Au12Pd5Ba2 (R-3m, No. 166), compare: mixture by RPBE => GGA-RPBE energy gap 0.00 eV
Pt5Mg (Cmmm, No. 65), compare: elements by RPBE => GGA-RPBE energy gap 0.00 eV
Sn3Ag7 (P21/m, No. 11), compare: elements by RPBE => GGA-RPBE energy gap 0.00 eV
defect pyrochlore TcPbO3, compare: mixture by RPBE => GGA-RPBE energy gap 0.00 eV
beta′-ZnAu, compare: structure by RPBE => GGA-RPBE energy gap 0.00 eV [experiment: band gap 0 eV (CsCl type, a metal, no gap)]
Pb2O3 (dilead trioxide) (P21/c, No. 14), compare: mixture by RPBE => GGA-RPBE energy gap 1.00 eV
Al3Pa4 (P6/mmm, No. 191), compare: mixture by RPBE => GGA-RPBE energy gap 0.00 eV
Sr4MoO6 (R-3c), compare: mixture by RPBE => GGA-RPBE energy gap 0.10 eV
HfAu2 (I4/mmm), compare: elements by RPBE => GGA-RPBE energy gap 0.00 eV
Co4Fe5 (I4/mmm, No. 139), compare: elements by RPBE => GGA-RPBE energy gap 0.00 eV
Ta4BTe8 (Pbam, No. 55), compare: elements by RPBE => GGA-RPBE energy gap 0.00 eV